Computed values

| compound | case | method | remark | dTS(Al-Cl), breaking bond [angstrom] | net Bader charge of the adsorbate at the transition state [e] | zero-point energy correction to the forward activation energy [eV] |
|---|---|---|---|---|---|---|
| reaction Al(acac)Cl2* → Al(acac)Cl* + Cl* on Al/Cu-terminated η2-CuAl(001) (axes b < c < a) | acac: acetylacetonate | rev-vdW-DF2 | the saddle has no imaginary mode on a rigid slab | 3.30 | -2.01 | -0.01 |